Simulation summary

According to LDA, hexagonal CdSe (at p = 1 GPa) has a calculated band gap of 0.5 eV. Experiment gives CdSe (α, P63mc) at ambient pressure a band gap of 1.74 eV (298 K).